Calculated properties

1. CeBrCl2 (Pm, no. 6): DFT-PBEsol total magnetic moment per atom 0.25 μB/atom
2. RuTi (Pm-3m, no. 221), on the lattice of RuAl: PET-OMat-S (machine-learned potential) Hill-averaged shear modulus GH 134.7 GPa, VRH Young's modulus 348.8 GPa, elastic tensor component C11 516.3 GPa, elastic tensor component C12 167.6 GPa, elastic tensor component C44 113.2 GPa, VRH Poisson's ratio 0.295